RPA@PBEsol run on Au2TiAl (Fm-3m) (remark: doubtful: it includes the strain energy of another functional's geometry) finished: formation enthalpy = -0.46 eV atom⁻¹